Relaxed structures from a DFT study of these cases:
- an O dangling bond (backed by one Si) with added H near the interface of SiO2 on Si(111) (model 2)
- an O dangling bond (backed by one Si) near the interface of SiO2 on Si(111) (model 2)

They can include metastable forms and reference structures, such as a clean host or a free molecule. Learned potentials proposed many of the starting structures, and made any amorphous part.

A periodic cell (H5O84Si183, charge +1), relaxed in r2SCAN:
272
Lattice="11.5491 0 0 0 13.3358 0 0.6041 -0.0856 30.1759" pbc="T T T"
Si 2.171 3.231 0.801
Si 3.992 6.657 0.835
Si 5.968 9.878 0.844
Si 4.111 13.325 0.754
Si 0.041 0.002 0.884
Si 9.825 3.291 0.921
Si 0.184 6.834 0.9
Si 6.013 3.283 0.979
Si 7.851 6.6 1.025
Si 2.002 9.959 0.973
Si 9.933 9.919 1.069
Si 7.824 13.331 1.145
Si 2.063 5.51 1.528
Si 2.084 12.252 1.479
Si 9.848 5.549 1.628
Si 3.994 8.865 1.634
Si 0.211 2.205 1.661
Si 4.07 2.166 1.679
Si 5.894 5.516 1.702
Si 7.909 8.845 1.704
Si 5.907 12.114 1.693
Si 7.917 2.229 1.843
Si 9.77 12.164 1.773
Si 0.215 8.871 2.063
Si 2.087 5.51 3.948
Si 2.095 12.217 3.918
Si 0.194 2.193 4.032
Si 4.036 2.17 4.039
Si 9.825 5.531 4.014
Si 4.018 8.866 4.015
Si 5.92 5.527 4.054
Si 7.887 8.865 4.065
Si 5.917 12.155 4.052
Si 9.791 12.183 4.111
Si 7.886 2.209 4.158
Si 0.192 8.855 4.33
Si 2.105 1.064 4.815
Si 5.945 1.053 4.843
Si 0.184 4.413 4.816
Si 3.998 4.404 4.81
Si 7.876 4.452 4.845
Si 5.939 7.756 4.822
Si 3.977 11.085 4.811
Si 9.821 1.082 4.863
Si 2.144 7.7 4.861
Si 9.773 7.722 4.899
Si 0.201 11.131 4.872
Si 7.854 11.076 4.858
Si 2.107 1.06 7.188
Si 5.944 1.06 7.198
Si 9.813 1.075 7.217
Si 0.187 4.406 7.182
Si 4.013 4.408 7.18
Si 7.876 4.435 7.202
Si 2.129 7.721 7.21
Si 9.782 7.73 7.242
Si 5.943 7.754 7.188
Si 0.193 11.112 7.218
Si 4.007 11.086 7.177
Si 7.868 11.079 7.204
Si 0.183 -0.022 8.022
Si 2.101 3.282 7.974
Si 5.946 3.294 7.955
Si 9.8 3.304 7.971
Si 0.183 6.625 7.975
Si 4.037 6.624 7.997
Si 7.848 6.642 8.016
Si 2.101 9.962 7.969
Si 5.934 9.978 7.97
Si 9.805 9.977 7.968
Si 4.023 13.294 8.005
Si 7.872 13.298 7.988
Si 2.11 3.273 10.337
Si 5.953 3.291 10.321
Si 9.802 3.294 10.329
Si 4.025 6.64 10.348
Si 11.734 6.626 10.329
Si 2.107 9.976 10.319
Si 5.952 9.981 10.328
Si 9.808 9.978 10.326
Si 7.868 13.293 10.348
Si 7.852 6.639 10.366
Si 4.035 13.294 10.375
Si 11.725 13.299 10.372
Si 7.875 2.178 11.119
Si 11.72 2.183 11.135
Si 2.105 5.496 11.103
Si 5.922 5.505 11.123
Si 9.794 5.522 11.087
Si 4.027 8.884 11.11
Si 7.879 8.877 11.114
Si 11.735 8.86 11.091
Si 2.102 12.186 11.145
Si 9.786 12.191 11.144
Si 4.042 2.186 11.151
Si 5.955 12.179 11.181
Si 9.79 5.519 13.428
Si 11.752 8.864 13.437
Si 4.064 2.186 13.524
Si 7.884 2.175 13.48
Si 11.72 2.172 13.491
Si 2.104 5.482 13.452
Si 5.898 5.508 13.468
Si 4.032 8.915 13.462
Si 7.896 8.873 13.47
Si 2.098 12.194 13.505
Si 9.776 12.192 13.509
Si 5.967 12.167 13.567
Si 7.846 4.419 14.18
Si 11.698 4.398 14.214
Si 2.138 7.719 14.155
Si 9.832 7.742 14.187
Si 5.941 7.756 14.162
Si 2.119 1.088 14.258
Si 5.988 1.058 14.334
Si 9.796 1.075 14.327
Si 11.702 11.082 14.255
Si 3.995 4.397 14.356
Si 4 11.123 14.376
Si 7.898 11.052 14.386
Si 7.803 4.449 16.502
Si 2.188 7.688 16.473
Si 9.899 7.714 16.519
Si 5.955 7.775 16.481
Si 2.136 1.1 16.61
Si 11.665 4.386 16.551
Si 11.691 11.078 16.607
Si 6.052 1.054 16.712
Si 9.791 1.078 16.717
Si 3.972 4.376 16.762
Si 7.937 10.986 16.79
Si 3.977 11.167 16.785
Si 7.901 6.69 17.19
Si 11.83 6.59 17.278
Si 2.023 9.875 17.278
Si 11.776 -0.016 17.381
Si 5.968 3.302 17.419
Si 9.675 3.373 17.359
Si 4.11 6.651 17.395
Si 5.9 9.95 17.371
Si 1.954 3.282 17.457
Si 9.899 9.828 17.532
Si 4.069 0.145 17.564
Si 7.937 13.202 17.595
O 7.871 6.786 18.826
H 6.092 3.351 18.907
O 1.668 9.523 18.868
O 11.876 0.057 19.035
O 9.428 3.625 18.983
O 4.265 6.843 19.041
O 1.637 3.21 19.086
O 4.163 0.633 19.162
Si 0.534 6.646 19.602
Si 5.555 9.763 19.657
Si 10.162 9.103 19.822
Si 8.229 -0.04 19.974
O 3.98 9.811 20.028
O 2.125 11.727 20.036
O 10.98 7.724 20.1
O 9.071 1.303 20.167
O 1.967 7.155 20.189
Si 7.587 7.608 20.163
O 6.175 8.379 20.234
Si 2.405 10.138 20.173
O 11.85 5.177 20.282
Si 1.17 12.987 20.343
Si 9.526 2.817 20.374
Si 0.825 3.637 20.421
Si 3.489 6.691 20.445
O 8.678 8.782 20.402
O 6.257 10.994 20.446
Si 3.801 0.696 20.745
O 9.099 12.118 20.716
O 11.086 2.738 20.779
O 10.849 10.22 20.797
O 6.873 0.105 20.878
O 2.187 0.778 20.889
O 3.543 5.13 20.863
O 7.579 6.455 21.284
H 1.912 9.622 21.445
Si 5.944 12.233 21.424
O 4.394 12.671 21.406
O 8.58 3.469 21.509
Si 10.411 11.604 21.492
O 11.633 12.653 21.49
O 4.449 1.899 21.622
O 1.801 3.414 21.697
O 4.061 7.463 21.75
Si 2.842 4.532 22.191
O 1.884 5.692 22.855
Si 7.553 6.458 22.879
Si 4.88 2.559 23.045
O 6.495 2.73 23.043
Si 7.937 3.462 22.99
O 5.091 9.476 23.006
O 6.288 11.854 22.955
Si 4.795 7.885 23.11
O 10.183 11.338 23.089
O 4.011 3.947 23.15
O 8.859 7.294 23.346
O 6.187 7.124 23.397
O 7.67 4.977 23.471
O 11.031 4.564 23.649
Si 5.934 10.565 23.844
Si 0.684 5.631 23.928
O 9.049 2.839 24.019
O 11.436 7.067 24.148
O 7.367 9.906 24.241
O 4.508 1.713 24.378
O 3.881 7.582 24.421
Si 10.452 3.388 24.63
Si 9.881 7.361 24.563
Si 10.594 11.683 24.588
O 11.581 2.236 24.687
O 11.432 13.002 24.823
O 9.713 8.902 25.143
O 5.042 11.01 25.116
H 11.077 9.62 25.212
O 11.681 10.443 25.19
O 2.262 0.803 25.296
O 1.44 5.11 25.262
Si 8.446 9.954 25.415
Si 0.662 0.975 25.451
O 9.272 11.37 25.475
Si 3.721 1.401 25.755
O 9.403 6.404 25.758
Si 3.878 7.535 26.039
O 10.23 3.976 26.142
O 2.573 10.793 26.136
Si 4.172 10.531 26.391
O 2.375 7.193 26.537
O 4.633 0.393 26.641
O 4.342 8.957 26.64
Si 1.078 10.575 26.648
O 3.44 2.692 26.688
Si 1.568 5.804 26.715
O 4.877 6.436 26.66
Si 10.152 5.444 26.827
O 7.603 9.666 26.75
O 11.873 1.064 27.026
O 11.598 6.065 27.176
O 0.742 9.213 27.43
O 12.033 11.834 27.395
O 6.962 12.739 27.57
O 9.73 13.092 27.643
O 2.329 4.834 27.73
O 4.689 11.353 27.669
Si 5.337 12.84 27.804
Si 11.318 13.196 27.947
Si 3.405 3.652 27.983
Si 5.301 5.895 28.128
O 4.874 4.327 28.183
O 9.326 5.486 28.208
O 6.882 6.126 28.275
Si 7.896 9.561 28.351
Si 8.383 12.538 28.358
O 8.678 8.135 28.473
O 8.674 10.956 28.675
Si 8.307 6.58 28.9
H 9.806 3.663 28.99
Si 0.786 8.934 29.051
O 4.965 0.04 29.283
O 2.934 2.904 29.333
O 4.566 6.671 29.346
O 6.615 9.565 29.347
O 10.406 3.06 29.446
O 11.793 0.029 29.454
O 0.788 7.363 29.496
O 2.169 9.649 29.542
O 11.018 9.682 29.647
O 8.272 0.072 29.691
H 6.729 3.156 29.669

A periodic cell (H5O84Si183, charge +1), relaxed in r2SCAN:
272
Lattice="11.5491 0 0 0 13.3358 0 0.6041 -0.0856 30.1759" pbc="T T T"
Si 4.129 0.015 0.743
Si 2.176 3.247 0.793
Si 4.001 6.668 0.839
Si 5.976 9.899 0.831
Si 0.059 0.015 0.875
Si 9.838 3.309 0.903
Si 0.207 6.846 0.903
Si 6.026 3.302 0.968
Si 7.853 6.622 0.989
Si 9.941 9.946 1.025
Si 2.037 9.992 0.996
Si 7.837 0.018 1.128
Si 2.077 5.52 1.534
Si 2.105 12.284 1.486
Si 9.852 5.571 1.603
Si 4.015 8.877 1.639
Si 0.22 2.22 1.652
Si 4.081 2.188 1.669
Si 5.909 5.533 1.694
Si 7.922 8.864 1.676
Si 5.921 12.134 1.681
Si 7.931 2.249 1.833
Si 9.783 12.183 1.755
Si 0.222 8.898 2.042
Si 2.096 5.525 3.949
Si 2.109 12.238 3.92
Si 0.203 2.21 4.023
Si 4.046 2.19 4.03
Si 5.932 5.546 4.045
Si 9.834 5.552 3.995
Si 4.03 8.882 4.015
Si 7.901 8.885 4.043
Si 5.928 12.174 4.04
Si 7.897 2.227 4.148
Si 9.8 12.196 4.096
Si 0.197 8.877 4.312
Si 2.116 1.086 4.81
Si 5.955 1.072 4.832
Si 0.188 4.43 4.806
Si 4.01 4.422 4.804
Si 7.888 4.47 4.835
Si 5.955 7.774 4.811
Si 3.991 11.103 4.806
Si 7.864 11.093 4.845
Si 9.831 1.096 4.85
Si 2.15 7.72 4.85
Si 9.782 7.74 4.885
Si 0.211 11.151 4.863
Si 2.116 1.079 7.182
Si 5.953 1.077 7.188
Si 9.822 1.089 7.205
Si 0.193 4.423 7.173
Si 4.023 4.424 7.173
Si 7.886 4.452 7.192
Si 2.135 7.739 7.2
Si 9.79 7.747 7.23
Si 5.955 7.771 7.178
Si 0.202 11.128 7.209
Si 4.017 11.102 7.171
Si 7.877 11.094 7.192
Si 5.956 3.311 7.947
Si 0.191 -0.006 8.012
Si 7.88 -0.022 7.978
Si 2.109 3.3 7.966
Si 9.807 3.318 7.962
Si 0.19 6.641 7.966
Si 4.046 6.642 7.985
Si 7.858 6.658 8.008
Si 2.11 9.979 7.961
Si 5.945 9.994 7.962
Si 9.813 9.993 7.959
Si 4.033 13.311 7.997
Si 7.875 -0.029 10.338
Si 2.117 3.288 10.329
Si 5.961 3.306 10.312
Si 9.809 3.307 10.32
Si 11.741 6.641 10.32
Si 4.032 6.656 10.338
Si 2.114 9.991 10.311
Si 5.961 9.996 10.321
Si 9.816 9.992 10.318
Si 4.043 -0.027 10.367
Si 11.732 -0.022 10.363
Si 7.86 6.654 10.357
Si 4.05 2.201 11.143
Si 7.883 2.192 11.111
Si 11.727 2.197 11.127
Si 2.112 5.511 11.094
Si 5.93 5.521 11.114
Si 9.801 5.535 11.078
Si 4.035 8.899 11.102
Si 7.886 8.891 11.107
Si 11.742 8.875 11.083
Si 2.109 12.2 11.136
Si 9.794 12.206 11.136
Si 5.963 12.194 11.173
Si 2.11 5.495 13.444
Si 9.796 5.53 13.418
Si 11.758 8.877 13.43
Si 4.071 2.199 13.517
Si 7.89 2.187 13.473
Si 11.726 2.185 13.483
Si 5.905 5.522 13.46
Si 4.039 8.929 13.454
Si 7.902 8.886 13.463
Si 2.103 12.206 13.496
Si 9.782 12.205 13.501
Si 5.973 12.181 13.559
Si 2.144 7.732 14.145
Si 2.125 1.101 14.248
Si 7.852 4.431 14.173
Si 11.704 4.411 14.206
Si 5.948 7.769 14.156
Si 9.838 7.753 14.178
Si 11.708 11.095 14.249
Si 5.995 1.07 14.329
Si 9.801 1.088 14.32
Si 4.002 4.411 14.348
Si 4.006 11.137 14.367
Si 7.904 11.065 14.378
Si 11.669 4.397 16.544
Si 7.808 4.461 16.496
Si 2.195 7.7 16.463
Si 9.905 7.722 16.51
Si 5.961 7.789 16.476
Si 2.139 1.11 16.599
Si 11.693 11.088 16.601
Si 6.06 1.063 16.708
Si 9.794 1.089 16.711
Si 3.978 4.389 16.754
Si 7.941 10.999 16.781
Si 3.98 11.181 16.776
Si 7.906 6.701 17.185
Si 11.839 6.602 17.269
Si 2.027 9.886 17.269
Si 11.779 -0.004 17.375
Si 1.96 3.292 17.445
Si 5.973 3.313 17.411
Si 9.678 3.384 17.356
Si 4.116 6.665 17.389
Si 5.903 9.966 17.363
Si 9.9 9.835 17.52
Si 4.072 0.161 17.555
Si 7.945 13.21 17.597
O 7.873 6.793 18.821
H 6.096 3.365 18.899
O 1.678 9.527 18.857
O 11.876 0.076 19.025
O 9.429 3.632 18.979
O 4.267 6.858 19.034
O 4.161 0.658 19.149
O 1.645 3.219 19.073
Si 0.543 6.657 19.595
Si 5.556 9.78 19.65
Si 10.164 9.11 19.81
Si 8.241 -0.038 19.982
O 3.982 9.827 20.02
O 2.122 11.741 20.01
O 10.982 7.73 20.083
O 9.074 1.312 20.163
O 1.974 7.167 20.189
Si 7.585 7.618 20.157
O 6.175 8.394 20.218
Si 2.405 10.154 20.163
O 11.859 5.184 20.269
Si 1.164 12.996 20.336
Si 9.532 2.824 20.371
Si 0.833 3.644 20.409
Si 3.496 6.704 20.442
O 8.681 8.786 20.394
O 6.262 11.005 20.442
Si 3.797 0.708 20.734
O 9.102 12.123 20.727
O 11.095 2.746 20.767
O 10.862 10.237 20.753
O 6.874 0.117 20.868
O 2.184 0.788 20.878
O 3.554 5.142 20.854
O 7.549 6.466 21.277
H 1.913 9.642 21.437
Si 5.942 12.248 21.415
O 4.39 12.679 21.381
O 8.594 3.478 21.512
Si 10.418 11.596 21.502
O 11.632 12.658 21.48
O 4.449 1.906 21.616
O 1.811 3.421 21.682
O 4.072 7.47 21.752
Si 2.85 4.54 22.178
O 1.887 5.701 22.836
Si 7.563 6.472 22.875
Si 4.888 2.567 23.037
O 6.503 2.731 23.034
Si 7.942 3.474 22.991
O 5.082 9.495 23.015
O 6.268 11.878 22.951
O 4.018 3.957 23.141
Si 4.808 7.903 23.106
O 10.205 11.286 23.077
O 8.896 7.273 23.303
O 6.2 7.149 23.412
O 7.649 4.986 23.462
O 11.057 4.556 23.664
Si 5.945 10.584 23.842
Si 0.685 5.652 23.908
O 9.052 2.861 24.028
O 11.445 7.076 24.149
O 7.369 9.931 24.232
O 4.516 1.727 24.375
O 3.872 7.597 24.421
Si 10.466 3.382 24.639
Si 9.882 7.398 24.556
Si 10.67 11.574 24.588
O 11.595 2.237 24.713
O 11.374 13.01 24.779
O 11.803 10.507 25.13
O 5.062 11.02 25.126
O 2.265 0.787 25.246
O 1.49 5.153 25.237
O 9.621 8.858 25.189
Si 0.652 0.923 25.411
Si 8.457 9.965 25.411
O 9.308 11.356 25.467
Si 3.705 1.393 25.733
O 9.416 6.362 25.704
Si 3.876 7.568 26.028
O 10.258 3.96 26.162
O 2.621 10.839 26.185
Si 4.209 10.561 26.41
O 2.31 7.272 26.548
Si 1.073 10.633 26.5
O 4.619 0.394 26.634
O 3.415 2.685 26.676
Si 1.555 5.791 26.701
O 4.787 6.421 26.668
O 4.324 8.971 26.662
O 7.559 9.738 26.744
Si 10.142 5.442 26.802
O 11.941 0.96 27.008
H 1.482 8.347 26.968
O 11.598 6.07 27.169
O 0.918 9.141 27.384
O 12.003 11.696 27.5
O 6.979 12.792 27.56
O 2.372 4.875 27.708
O 4.748 11.362 27.69
O 9.754 13.081 27.651
Si 5.356 12.869 27.798
Si 11.344 13.132 27.945
Si 3.413 3.65 27.963
Si 5.286 5.892 28.124
O 4.886 4.317 28.167
O 9.314 5.514 28.182
O 6.862 6.161 28.227
Si 7.868 9.594 28.327
O 8.657 8.166 28.442
Si 8.392 12.559 28.351
O 8.649 10.976 28.702
Si 8.291 6.611 28.859
H 9.794 3.628 28.965
Si 0.843 8.965 29.109
O 4.975 0.076 29.275
O 2.922 2.933 29.321
O 4.556 6.662 29.347
O 6.596 9.569 29.34
O 11.822 0.023 29.449
O 10.433 3.076 29.43
O 0.851 7.386 29.483
O 2.217 9.694 29.546
O 11.045 9.708 29.583
O 8.281 0.106 29.68
H 6.742 3.177 29.659

A periodic cell (H5O84Si183, charge -1), relaxed in r2SCAN:
272
Lattice="11.5491 0 0 0 13.3358 0 0.6041 -0.0856 30.1759" pbc="T T T"
Si 4.092 0.003 0.748
Si 2.141 3.246 0.786
Si 3.98 6.671 0.836
Si 5.928 9.897 0.85
Si 0.021 0.017 0.865
Si 9.806 3.334 0.913
Si 0.172 6.87 0.885
Si 5.995 3.303 0.978
Si 7.849 6.617 0.999
Si 9.906 9.934 1.034
Si 1.976 9.971 0.975
Si 7.803 0.021 1.13
Si 2.045 5.528 1.516
Si 2.066 12.268 1.474
Si 9.841 5.582 1.63
Si 3.967 8.878 1.648
Si 0.185 2.22 1.651
Si 4.048 2.185 1.664
Si 5.894 5.538 1.693
Si 7.886 8.862 1.681
Si 5.892 12.133 1.694
Si 7.904 2.252 1.834
Si 9.748 12.178 1.75
Si 0.183 8.898 2.057
Si 2.076 5.525 3.935
Si 2.085 12.23 3.908
Si 0.181 2.21 4.02
Si 4.023 2.189 4.025
Si 5.914 5.545 4.043
Si 9.819 5.553 4.011
Si 4.001 8.876 4.018
Si 7.877 8.881 4.043
Si 5.907 12.175 4.046
Si 7.878 2.228 4.149
Si 9.779 12.196 4.089
Si 0.176 8.871 4.322
Si 2.095 1.079 4.805
Si 5.935 1.073 4.835
Si 0.176 4.428 4.81
Si 3.99 4.422 4.799
Si 7.87 4.471 4.839
Si 5.933 7.773 4.815
Si 3.969 11.1 4.805
Si 7.846 11.09 4.846
Si 9.812 1.094 4.851
Si 2.128 7.713 4.859
Si 9.76 7.742 4.897
Si 0.189 11.148 4.863
Si 2.104 1.074 7.177
Si 5.942 1.076 7.19
Si 9.811 1.087 7.205
Si 0.186 4.419 7.175
Si 4.012 4.422 7.169
Si 7.876 4.449 7.195
Si 2.124 7.732 7.205
Si 9.778 7.744 7.239
Si 5.942 7.767 7.18
Si 0.19 11.126 7.208
Si 4.005 11.099 7.169
Si 7.867 11.091 7.192
Si 5.946 3.309 7.95
Si 0.182 -0.009 8.015
Si 2.102 3.294 7.968
Si 9.8 3.316 7.964
Si 0.18 6.637 7.974
Si 4.036 6.636 7.991
Si 7.846 6.654 8.015
Si 2.1 9.975 7.962
Si 5.935 9.99 7.963
Si 9.803 9.991 7.965
Si 4.022 13.307 7.999
Si 7.871 13.31 7.979
Si 2.117 3.283 10.329
Si 5.96 3.304 10.313
Si 9.809 3.304 10.321
Si 4.032 6.649 10.342
Si 11.74 6.636 10.326
Si 2.114 9.986 10.311
Si 5.961 9.991 10.321
Si 9.815 9.988 10.321
Si 7.875 13.302 10.339
Si 11.732 -0.025 10.365
Si 7.858 6.649 10.363
Si 4.041 13.304 10.368
Si 4.051 2.196 11.144
Si 7.883 2.187 11.112
Si 11.728 2.193 11.132
Si 2.112 5.504 11.1
Si 5.93 5.516 11.124
Si 9.801 5.53 11.086
Si 4.036 8.893 11.105
Si 7.888 8.885 11.114
Si 11.744 8.871 11.088
Si 2.108 12.194 11.141
Si 9.796 12.201 11.142
Si 5.963 12.188 11.175
Si 2.118 5.487 13.448
Si 9.805 5.526 13.425
Si 11.77 8.873 13.432
Si 4.082 2.195 13.515
Si 7.9 2.18 13.471
Si 11.735 2.18 13.487
Si 5.914 5.516 13.469
Si 4.05 8.922 13.455
Si 7.913 8.878 13.47
Si 2.11 12.198 13.501
Si 9.793 12.199 13.506
Si 5.983 12.173 13.56
Si 2.156 7.725 14.148
Si 2.139 1.094 14.246
Si 7.863 4.422 14.178
Si 11.712 4.405 14.217
Si 9.854 7.749 14.187
Si 5.958 7.763 14.169
Si 6.005 1.064 14.328
Si 9.811 1.083 14.325
Si 11.717 11.086 14.265
Si 4.011 4.404 14.357
Si 4.016 11.129 14.37
Si 7.917 11.058 14.382
Si 7.828 4.449 16.499
Si 2.219 7.689 16.464
Si 9.938 7.719 16.518
Si 5.983 7.787 16.489
Si 2.163 1.1 16.593
Si 11.687 4.394 16.554
Si 11.706 11.073 16.622
Si 6.077 1.052 16.704
Si 9.807 1.081 16.713
Si 3.993 4.382 16.763
Si 7.964 10.991 16.783
Si 4 11.169 16.774
Si 7.937 6.693 17.174
Si 11.872 6.595 17.291
Si 2.05 9.872 17.276
Si 11.8 -0.008 17.366
Si 1.975 3.277 17.449
Si 5.989 3.302 17.411
Si 9.698 3.375 17.369
Si 4.138 6.658 17.405
Si 5.927 9.969 17.37
Si 4.095 0.143 17.556
Si 9.912 9.821 17.556
Si 7.958 13.202 17.599
O 7.934 6.775 18.803
H 6.112 3.35 18.897
O 1.723 9.491 18.859
O 11.926 0.103 19.005
O 9.452 3.618 18.988
O 4.284 6.846 19.041
O 4.204 0.623 19.146
O 1.653 3.191 19.068
Si 0.602 6.649 19.623
Si 5.604 9.776 19.663
Si 10.182 9.08 19.859
O 2.154 11.728 19.942
O 4.024 9.827 20.005
Si 8.271 13.273 19.983
O 9.12 1.285 20.126
O 11.027 7.711 20.087
O 2.025 7.161 20.227
Si 7.606 7.563 20.157
O 6.211 8.364 20.156
Si 2.448 10.149 20.158
O 11.911 5.169 20.268
Si 1.205 12.981 20.312
Si 9.553 2.799 20.381
Si 0.868 3.626 20.423
O 8.71 8.717 20.432
Si 3.556 6.702 20.482
O 6.328 10.971 20.47
O 9.163 12.088 20.65
Si 3.85 0.653 20.741
O 11.117 2.744 20.778
O 10.887 10.206 20.784
O 6.922 0.077 20.888
O 2.237 0.75 20.869
O 3.613 5.132 20.861
O 7.5 6.375 21.223
H 1.956 9.664 21.44
O 4.445 12.621 21.369
O 11.672 12.636 21.436
O 8.58 3.414 21.505
Si 10.445 11.588 21.511
Si 6.005 12.2 21.472
O 4.49 1.852 21.617
O 1.875 3.394 21.664
O 4.166 7.478 21.757
Si 2.912 4.511 22.185
O 1.957 5.662 22.838
Si 7.598 6.382 22.831
Si 7.933 3.4 22.997
O 5.184 9.506 23.033
O 6.331 11.86 22.996
Si 4.911 2.495 23.057
O 6.533 2.586 23.063
O 4.085 3.911 23.124
O 9.039 6.994 23.149
Si 4.911 7.921 23.129
O 10.202 11.367 23.064
O 7.529 4.893 23.421
O 6.316 7.172 23.388
O 11.089 4.554 23.581
Si 0.72 5.642 23.885
O 9.083 2.86 24.015
O 11.517 7.077 24.049
Si 6.027 10.575 23.953
O 4.469 1.681 24.381
Si 9.947 7.466 24.397
O 3.986 7.558 24.415
O 7.4 9.946 24.412
Si 10.483 3.44 24.617
Si 10.605 11.619 24.615
O 11.611 2.305 24.748
O 9.621 8.979 24.67
O 11.302 13.085 24.758
O 11.763 10.587 25.14
O 4.985 11.059 25.104
O 1.452 5.119 25.236
O 2.21 0.782 25.28
Si 0.594 0.948 25.434
O 9.228 11.472 25.431
Si 8.582 9.93 25.647
O 9.473 6.586 25.69
Si 3.651 1.377 25.75
Si 3.932 7.551 26.033
O 10.211 4.112 26.083
O 2.578 10.787 26.2
Si 4.164 10.545 26.397
O 2.428 7.191 26.504
Si 1.014 10.569 26.539
O 4.37 8.966 26.64
O 4.574 0.412 26.665
O 3.374 2.69 26.668
Si 10.161 5.595 26.746
Si 1.577 5.835 26.676
O 4.911 6.436 26.677
H 9.492 9.589 26.822
O 7.25 9.822 26.777
O 11.847 1.026 27.025
O 11.625 6.133 27.152
O 0.766 9.205 27.403
O 12.049 11.783 27.473
O 6.931 12.839 27.58
O 2.294 4.848 27.719
O 4.691 11.365 27.688
O 9.717 13.058 27.703
Si 5.31 12.854 27.8
Si 11.316 13.139 27.937
Si 3.344 3.647 27.959
O 9.338 5.604 28.14
Si 5.279 5.861 28.138
O 4.817 4.303 28.19
O 6.859 5.99 28.348
Si 7.725 9.628 28.293
Si 8.335 12.559 28.37
O 8.466 8.174 28.493
O 8.506 10.992 28.788
Si 8.263 6.608 28.867
H 9.882 3.835 28.973
Si 0.774 8.965 28.996
O 4.932 0.058 29.292
O 2.873 2.91 29.325
O 10.38 3.153 29.443
O 4.55 6.659 29.354
O 6.487 9.587 29.39
O 11.781 0.065 29.456
O 0.773 7.395 29.499
O 2.15 9.655 29.564
O 11.003 9.692 29.634
O 8.231 0.138 29.695
H 6.711 3.173 29.671
